Computed values

We ran PBE on the (10-10) surface plane of hexagonal CdTe (8.1 Å film) and found that its ionization energy is 5.34 eV. Measurements on CdTe (F-43m) find an ionisation energy of 5.78 eV. We ran PBEsol on the (11-20) surface plane of AlGaInP3 (space group P3m1, No. 156) (5.9 Å film) and found that its ionization energy is 5.47 eV. We ran PBE on the (110) surface of LuNbO4 (space group I41/amd) (10.1 Å film) and found that its ionization energy is 7.23 eV. When a 2D sheet of AsGeSe (space group Pnna, No. 52) (2 layers) is calculated with PBE+D3(BJ), the ionization energy is 5.57 eV. When a 2D sheet of rhombohedral Cl3Cr (1 layer) is calculated with r2SCAN+rVV10, the ionization energy is 7.42 eV. We ran PBE+D3(BJ) on the (11-20) surface plane of SSeZn2 (space group P3m1, No. 156) (5.9 Å film) and found that its ionization energy is 6.14 eV. When a slab cut parallel to the (11-20) plane of Hg2S5Zn3 (about 8 Å thick (on the ordered crystal's own axes), with Te for the outermost S) is calculated with LDA, the ionization energy is 5.59 eV. We ran HSE03 on the (001) surface plane of altaite (PbTe) (9.6 Å film) and found that its ionization energy is 4.66 eV. In experiments on PbTe (Fm-3m), the ionisation energy is 5 eV (sum of gap and electron affinity).